Simulation summary

Fe2SeTe3 [Pm, No. 6] by PBEsol => formation enthalpy -0.28 eV atom⁻¹
Cl6LuY [C2, No. 5] by PBE+D3(BJ) => ε∞ (isotropic average) 2.965
MgZnO2 [Ama2], Ga substituting for Zn (site 1 of 2), 1 in 8 by PBE => unit cell dimension a 6.585 Å, cell parameter along the b axis 7.910 Å, c lattice constant 7.942 Å, mean dopant–neighbour distance over the 4 closest atoms 1.914 Å, relative change in volume per atom 0.798 %
BeS2SeZn2 [P3m1, No. 156] by HSE06@PBE => theoretical band gap Eg 3.16 eV
Sc4SeTe5 [Cm, No. 8] by rev-vdW-DF2 => theoretical smallest valence-to-conduction band gap at the same k-point 0.390 eV
Cd4LaNaP4 [P2/m, No. 10] by HSE06@PBE => theoretical band gap Eg 1.51 eV
fcc Cu by PBEsol => DOS within ~0.4 eV of EF 0.300 states/eV per atom
Mg4TiN4 [P-43m], C substituting for N, 25% C by PBE0 => theoretical largest eigenvalue gap in the neighborhood of the Fermi level 1.288 eV, theoretical ε(lowest unoccupied) − ε(highest occupied) 0.000 eV, total spin moment per cell 1 μB, largest local magnetic moment (spin contribution) 0.548 μB
SeTeZn2(100) slab [Pmn21, No. 31], 8.3 Å film by HSE06@PBE => theoretical smallest valence-to-conduction band gap at the same k-point 2.999 eV; vs experiment: bulk ZnSe0.5Te0.5 (alloy, F-43m): band gap = 2.12 eV
CsCl-type MgRh [Pm-3m, No. 221], neutral B interstitial defect, 32-atom cell, Mg-rich by LDA (remark: doubtful: it includes the strain energy of another functional's geometry) => E_f -0.47 eV
delta-H2Ti [Fm-3m, No. 225], Mn at the Ti position, 1 in 8 by PBEsol => DOS within ~0.4 eV of EF 0.406 states/eV per atom, degree of spin polarisation around EF -18.61 %, total spin moment per cell 2.401 μB, largest local magnetic moment (spin contribution) 2.317 μB
C2MoW [Pmm2, No. 25], P at the C position (next to 4 Mo and 2 W), 25% P by PBE => DOS within ~0.4 eV of EF 0.220 states/eV per atom